Simulation summary

crystal, space group, case, method, result
Dy₂SnSe, #141, face: (1 1 2), DFT-r2SCAN, surface energy γ of the (112) face with its energetically favored termination 1.08 J/m²
ScZr₂In, #139, face: (1 1 2), DFT-r2SCAN, surface energy γ of the (112) face with its energetically favored termination 1.28 J/m²; work function of the most stable (112) termination 3.84 eV